Simulation summary

Q: What does HSE06 + Boltzmann transport with a constant mean free path give for Sc$_3$RhC$_4$ (space group Immm) (crystal structure from r²SCAN, cell edges a, b, c in order of increasing length) (remark: the same calculation in r2SCAN missed its lab check; the lattice has imaginary phonons at 295 K in one or more functionals; so anisotropic that a polycrystal's value can lie far from the mean)?
A: The apparent Hall density at T = 295 K based on the magnitude of the average R$_H$ is 3.97 ×10²² cm⁻³ and the Hall mobility μ$_H$ at 295 K per nanometer of mean free path is 0.847 cm²/Vs.

Q: What does PBEsol + Boltzmann transport with a constant mean free path give for half-Heusler MgPdSb (crystal structure from r2SCAN) (remark: the same calculation in r2SCAN missed its lab check)?
A: The apparent Hall density at T = 295 K based on the magnitude of the average R$_H$ is 2.76 ×10²² cm⁻³ and the Hall mobility μ$_H$ at 295 K per nanometer of mean free path is 1.98 cm²/Vs.

Q: What does LAK + Boltzmann transport with a constant mean free path give for SrHg (space group Pm$\bar{3}$m) (crystal structure from r2SCAN) (remark: the same calculation in r2SCAN missed its lab check)?
A: The apparent Hall density at T = 295 K based on the magnitude of the average R$_H$ is 13.7 ×10²² cm⁻³ and the Hall mobility μ$_H$ at 295 K per nanometer of mean free path is 0.335 cm²/Vs.

Task: estimate the r²SCAN + Boltzmann transport with a constant mean free path result for Zr$_2$Al$_3$ (space group Fdd2) (after r2SCAN structural relaxation, unit cell with c < a < b) (remark: this method missed its lab check; so anisotropic that a polycrystal's value can lie far from the mean).
Answer: apparent Hall density at T = 295 K based on the magnitude of the average R$_H$ 1.34 ×10²² cm⁻³ and Hall mobility μ$_H$ at 295 K per nanometer of mean free path 2.36 cm²/Vs

Q: What does r²SCAN + spin-orbit coupling + Boltzmann transport with a constant mean free path give for Ba$_3$Ga$_2$Al$_3$ (space group P6$_3$/mmc) (crystal structure from r2SCAN) (remark: the same calculation in r2SCAN missed its lab check)?
A: The apparent Hall density at T = 295 K based on the magnitude of the average R$_H$ is 0.687 ×10²² cm⁻³ and the Hall mobility μ$_H$ at 295 K per nanometer of mean free path is 2.91 cm²/Vs.

Q: What does r²SCAN + Boltzmann transport with a constant mean free path give for Lu$_2$NiSn$_6$ (space group Cmmm) (r2SCAN-relaxed structure, a < c < b) (remark: this method missed its lab check; so anisotropic that a polycrystal's value can lie far from the mean)?
A: The apparent Hall density at T = 295 K based on the magnitude of the average R$_H$ is 1.65 ×10²² cm⁻³ and the Hall mobility μ$_H$ at 295 K per nanometer of mean free path is 2.02 cm²/Vs.

Q: What does r²SCAN + spin-orbit coupling + Boltzmann transport with a constant mean free path give for BaPt$_5$ (space group P6/mmm) (crystal structure from r2SCAN) (remark: the same calculation in r2SCAN missed its lab check; the mean Hall coefficient's sign depends on the scattering that is assumed; may not be converged)?
A: The apparent Hall density at T = 295 K based on the magnitude of the average R$_H$ is 15.5 ×10²² cm⁻³ and the Hall mobility μ$_H$ at 295 K per nanometer of mean free path is 0.239 cm²/Vs.

Q: What does r²SCAN + spin-orbit coupling + Boltzmann transport with a constant mean free path give for BaZnPb (space group P6$_3$/mmc) (crystal structure from r2SCAN) (remark: the same calculation in r2SCAN missed its lab check; so anisotropic that a polycrystal's value can lie far from the mean)?
A: The apparent Hall density at T = 295 K based on the magnitude of the average R$_H$ is 0.120 ×10²² cm⁻³ and the Hall mobility μ$_H$ at 295 K per nanometer of mean free path is 4.36 cm²/Vs.

Q: What does r²SCAN + spin-orbit coupling + Boltzmann transport with a constant mean free path give for TiNiAs (space group Pnma) (r2SCAN structure, axes b < a < c) (remark: the same calculation in r2SCAN missed its lab check)?
A: The apparent Hall density at T = 295 K based on the magnitude of the average R$_H$ is 5.14 ×10²² cm⁻³ and the Hall mobility μ$_H$ at 295 K per nanometer of mean free path is 0.567 cm²/Vs.

Q: What does HSE06 + Boltzmann transport with a constant mean free path give for BaNi2P4 (space group Immm) (r2SCAN structure, axes a < b < c) (remark: the same calculation in r2SCAN missed its lab check)?
A: The apparent Hall density at T = 295 K based on the magnitude of the average R$_H$ is 0.969 ×10²² cm⁻³ and the Hall mobility μ$_H$ at 295 K per nanometer of mean free path is 2.31 cm²/Vs.

Q: What does LAK + Boltzmann transport with a constant mean free path give for Sr$_5$Sn$_3$ (space group I4/mcm) (crystal structure from r2SCAN) (remark: the same calculation in r2SCAN missed its lab check; the structure isn't fully relaxed; its Fermi surface is small, so slight doping could change this greatly)?
A: The apparent Hall density at T = 295 K based on the magnitude of the average R$_H$ is 0.0607 ×10²² cm⁻³ and the Hall mobility μ$_H$ at 295 K per nanometer of mean free path is 2.97 cm²/Vs.

Q: What does PBEsol + Boltzmann transport with a constant mean free path give for D019 MgCd3 (space group P63/mmc) (r2SCAN structure) (remark: the same calculation in r2SCAN missed its lab check)?
A: The apparent Hall density at T = 295 K based on the magnitude of the average R$_H$ is 6.93 ×10²² cm⁻³ and the Hall mobility μ$_H$ at 295 K per nanometer of mean free path is 0.769 cm²/Vs.

Q: What does HSE06 + Boltzmann transport with a constant mean free path give for NbGe$_2$ (niobium digermanide) (space group P6$_2$22) (crystal structure from r2SCAN) (remark: the same calculation in r2SCAN missed its lab check)?
A: The apparent Hall density at T = 295 K based on the magnitude of the average R$_H$ is 2.58 ×10²² cm⁻³ and the Hall mobility μ$_H$ at 295 K per nanometer of mean free path is 1.35 cm²/Vs.

Task: estimate the LAK + Boltzmann transport with a constant mean free path result for MgAu$_2$Ga (space group P6$_3$/mmc) (crystal structure from r2SCAN) (remark: the same calculation in r2SCAN missed its lab check; so anisotropic that a polycrystal's value can lie far from the mean).
Answer: apparent Hall density at T = 295 K based on the magnitude of the average R$_H$ 1.92 ×10²² cm⁻³ and Hall mobility μ$_H$ at 295 K per nanometer of mean free path 2.30 cm²/Vs

Q: What does LAK + Boltzmann transport with a constant mean free path give for Rh$_5$Ga$_2$As (space group Pbam) (after r2SCAN structural relaxation, unit cell with c < a < b) (remark: the same calculation in r2SCAN missed its lab check)?
A: The apparent Hall density at T = 295 K based on the magnitude of the average R$_H$ is 7.36 ×10²² cm⁻³ and the Hall mobility μ$_H$ at 295 K per nanometer of mean free path is 0.476 cm²/Vs.

Q: What does r²SCAN + spin-orbit coupling + Boltzmann transport with a constant mean free path give for ZrIrSn (space group P$\bar{6}$2m) (crystal structure from r2SCAN) (remark: the same calculation in r2SCAN missed its lab check; so anisotropic that a polycrystal's value can lie far from the mean; numerically unsure, as it hardly conducts in one direction)?
A: The apparent Hall density at T = 295 K based on the magnitude of the average R$_H$ is 0.0750 ×10²² cm⁻³.

Task: estimate the LAK + Boltzmann transport with a constant mean free path result for orthorhombic Ni$_3$Sb (r2SCAN-relaxed structure, a < c < b) (remark: the same calculation in r2SCAN missed its lab check).
Answer: apparent Hall density at T = 295 K based on the magnitude of the average R$_H$ 32.8 ×10²² cm⁻³ and Hall mobility μ$_H$ at 295 K per nanometer of mean free path 0.222 cm²/Vs

Task: estimate the r²SCAN + Boltzmann transport with a constant mean free path result for Ag$_2$BiO$_3$ (space group Pnna) (crystal structure from r²SCAN, cell edges a, b, c in order of increasing length) (remark: this method missed its lab check; its Fermi surface is small, so slight doping could change this greatly; so anisotropic that a polycrystal's value can lie far from the mean).
Answer: apparent Hall density at T = 295 K based on the magnitude of the average R$_H$ 0.0433 ×10²² cm⁻³ and Hall mobility μ$_H$ at 295 K per nanometer of mean free path 7.89 cm²/Vs

Q: What does HSE06 + Boltzmann transport with a constant mean free path give for Y$_5$S$_7$ (space group C2/m) (structure optimized with r2SCAN, axes chosen so that a > c > b) (remark: the same calculation in r2SCAN missed its lab check; so anisotropic that a polycrystal's value can lie far from the mean)?
A: The apparent Hall density at T = 295 K based on the magnitude of the average R$_H$ is 1.25 ×10²² cm⁻³ and the Hall mobility μ$_H$ at 295 K per nanometer of mean free path is 0.779 cm²/Vs.

Task: estimate the HSE06 + Boltzmann transport with a constant mean free path result for LuOs2Si2 (space group I4/mmm) (r2SCAN structure) (remark: the same calculation in r2SCAN missed its lab check).
Answer: apparent Hall density at T = 295 K based on the magnitude of the average R$_H$ 2.97 ×10²² cm⁻³ and Hall mobility μ$_H$ at 295 K per nanometer of mean free path 1.63 cm²/Vs

Task: estimate the r²SCAN + Boltzmann transport with a constant mean free path result for Ni3P (space group I-4) (r2SCAN structure) (remark: this method missed its lab check; the bands' parts of the mean Hall coefficient nearly cancel, so unequal scattering could change even its sign; so anisotropic that a polycrystal's value can lie far from the mean).
Answer: apparent Hall density at T = 295 K based on the magnitude of the average R$_H$ 5.02 ×10²² cm⁻³ and Hall mobility μ$_H$ at 295 K per nanometer of mean free path 0.747 cm²/Vs

Task: estimate the LAK + Boltzmann transport with a constant mean free path result for CrB-type vanadium monoboride (after r2SCAN structural relaxation, unit cell with c < a < b) (remark: the same calculation in r2SCAN missed its lab check).
Answer: apparent Hall density at T = 295 K based on the magnitude of the average R$_H$ 0.996 ×10²² cm⁻³ and Hall mobility μ$_H$ at 295 K per nanometer of mean free path 4.60 cm²/Vs

Task: estimate the LAK + Boltzmann transport with a constant mean free path result for B2 YRh (space group Pm-3m) (r2SCAN structure) (remark: the same calculation in r2SCAN missed its lab check; the mean Hall coefficient's sign depends on the scattering that is assumed).
Answer: apparent Hall density at T = 295 K based on the magnitude of the average R$_H$ 21.8 ×10²² cm⁻³ and Hall mobility μ$_H$ at 295 K per nanometer of mean free path 0.195 cm²/Vs

Q: What does r²SCAN + Boltzmann transport with a constant mean free path give for perovskite CaNiH$_3$ (crystal structure from r2SCAN) (remark: this method missed its lab check)?
A: The apparent Hall density at T = 295 K based on the magnitude of the average R$_H$ is 3.96 ×10²² cm⁻³ and the Hall mobility μ$_H$ at 295 K per nanometer of mean free path is 1.18 cm²/Vs.